Computed values

initially clean W(110) with 1.2 F atoms added per nm², recoil ejection of WF from the surface, WF kicked as a unit along the outward surface normal, shared ligands included, bound by 10 W-W and 1 F-W bonds, W 1.62 Å below the topmost atom, 0.85 nm² supercell, T = 0 K, one 11.43 eV recoil trajectory
functional: r2SCAN molecular dynamics
maximum magnitude of the restoring force acting on the outgoing WF: 4.79 eV/Å
WF rise at max. force: 1.78 Å
ejection angle from the surface normal as the WF clears the surface: 16 degrees
lateral KE of the ejected WF as it comes clear: 0.04 eV
rovibrational kinetic energy of WF as it clears the surface: 0.19 eV
kinetic energy E$_{k}$ of the slab as the WF comes free of the surface: 0.55 eV